Computed values

Formula	Space group	Theory	ΔH_mix relative to CdS (P63mc) and HgS (P63mc) [meV/atom]
Cd2HgS3	Cmc21	DFT (PBEsol)	2.999